Computed values

Calculations on the Si_P defect in AsCdGeP (Cc) (site fraction 1/8) with DFT (LDA) (remark: doubtful: it includes the strain energy of another functional's geometry) yield a substitution energy of 1.3 eV.

Calculations on LiMg3Rh4Zn4 (Cm) with DFT-HSE06 (remark: doubtful: it includes the strain energy of another functional's geometry) yield an energy of mixing from MgRhZn and LiRhZn in the Amm2 structure of 13.14 meV/atom.